Calculations on cubic SrVO3 (space group Pm-3m, cubic) with DFT (PBE) (remark: doubtful) yield a spin polarisation near the Fermi level of 16.76 % and a largest spin moment on one atom of 0.340 μB.